According to HSE06, FeOsC8O8 (C2/m) (remark: doubtful: it includes the strain energy of another functional's geometry) has a ΔE_mix vs. Ibam OsC4O4 and Ibam FeC4O4 of -0.462 meV/atom.